Simulation summary

formula, symmetry, method, result
cubic In1 Mo3(111) surface, "Pm-3n, cubic", r2SCAN meta-GGA, WF 4.2 eV
rhombohedral Ba4 Bi3 K1 Sr3 Te3, "R3, rhombohedral", r2SCAN+rVV10, compression modulus 28 GPa
rhombohedral O2 Sc3 Se2, "R-3m, rhombohedral", r2SCAN meta-GGA, D_calc 4.78 g/cm^3; E_hull (compound itself excluded from the hull) 45 meV per atom; cohesive energy (E_coh) 6.07 eV atom⁻¹; density of states at the Fermi level 0.39 per eV per atom
cubic C3 N1 Ti3 W1, "Pm-3m, cubic", r2SCAN meta-GGA, compression modulus 309 GPa